Calculated properties

formula & symmetry & system & method & theoretical minimum direct energy gap [eV] \\
\hline
HfSn2S5Se & P3m1 & on the lattice of HfTi2S5Se & HSE06+D3(BJ) & 1.419 \\